r2SCAN+rVV10 predicts that the reaction MoF6 → MoF5* + F* on TiN(111), with a full layer of NH in the places of the next N (0.93 nm² cell) (remark: a structure isn't fully relaxed) has a Bader charge of the reacting Ti atom at the transition state of 2.08 e, a Bader charge of the reacting N atom at the transition state of -1.52 e, a Bader charge of the reacting Mo atom at the transition state of 2.55 e and a Bader charge of the reacting F atom at the transition state of -0.69 e.